Simulation summary

According to revPBE, GaSc3N4 (P-43m) has a calculated direct gap E_g,dir of 1.964 eV.
According to DFT-PBEsol, Al2AsSb (P3m1) has a calculated direct gap E_g,dir of 0.275 eV.